{"compound": "the reaction Co(iPr-amd)2* → Co(iPr-amd)* + iPr-amd* on Co/Si-terminated CoSi(100) precovered with 20.5 Co per nm²", "system": "1.56 nm² cell, iPr-amd: N,N'-diisopropylacetamidinate", "method": "optB88-vdW//rev-vdW-DF2", "remark": "the same calculation in rev-vdW-DF2 missed its lab check on clean surfaces' barriers; the clean surface was searched harder than the layer; only an estimate, as no saddle converged; the clean surface's value is doubtful", "energy of the transition state less that on the clean surface, both relative to the gas [eV]": 0.43}
{"compound": "the reaction Ir(EtCp)(cod)* + O* → Ir(cyclo[CCH2CH2CHCHCH2CH2CH])(EtCp)* + OH* on Ir(111) precovered with 5.0 O per nm²", "system": "1.61 nm² cell, cod: 1,5-cyclooctadiene", "method": "optB88-vdW//rev-vdW-DF2", "remark": "the same calculation in rev-vdW-DF2 missed its lab check on clean surfaces' barriers; a lower path, on which other bonds change too, may exist; only an estimate, as no saddle converged; the clean surface's cell may differ in width", "energy of the transition state less that on the clean surface, both relative to the gas [eV]": 0.09}